Simulation summary

Within HSE06, a rhodium substitutional on silicon in 4H-SiC (P6₃mc) (4H polytype, charge 0, spin 1/2, on the hexagonal site of Si, about Cs symmetry, nucleus: Rh with 4 C at 1.98 to 2.06 Å, part of the defect and with the most spin) (remark: transition-metal guests' couplings missed their lab check; the orbital term is left out, and may be large) is found to have a principal ¹⁰³Rh hyperfine value (smallest in size) of -25.1 MHz, a principal ¹⁰³Rh hyperfine value (middle in size) of 40.8 MHz, a principal ¹⁰³Rh hyperfine value (largest in size) of 49.2 MHz and a core-polarization part of the isotropic ¹⁰³Rh hyperfine coupling of 7.43 MHz.